First-principles data

β-silicon nitride, N monovacancy next to a Si-on-N antisite defect (V<sub>N</sub>–Si<sub>N</sub>)
functional: DFT-HSE06
remark: shallow levels aren't counted
max. stable charge state: 3 e
min. stable charge state: -3 e

AgZnGaTe3 (Cm), Ho on Ag's site, in the growth that favours it most
functional: r2SCAN+rVV10 with HSE06 band edges
remark: further charges may be stable
formation energy with the Fermi level at midgap: 2.64 eV